We ran r2SCAN on an O atom (bonded to 4 Zn; 3.24 Å from the defect) at an O vacancy (charge +2; the missing O was bonded to 1 In, 1 Ga and 1 Zn; nearest metals Zn at 1.7 Å, In at 2.1 Å, Ga at 2.9 Å, Zn at 3.2 Å and Zn at 3.5 Å) in InGaZnO4 (amorphous, quench rate = 270 K/ps) (remark: not checked against measurements; a learned potential made the glass; includes a lasting rearrangement of the glass; without the cell's charged background, about 0.2 eV higher per unit of positive charge; with the core hole its sign may differ) and found that its O 1s BE shift (initial state only) vs. mean O BE of the defect-free film is 0.06 eV and its initial-state O 1s core-level shift (CLS) from the same atom's binding energy in the pristine structure is 0.34 eV.